PtPdNi2Si2Ge2 (space group Pm) by LDA (remark: doubtful: it includes the strain energy of another functional's geometry) => mixing energy relative to PtPdNi2Si4 and PtPdNi2Ge4 in the Pm structure 23.51 meV/atom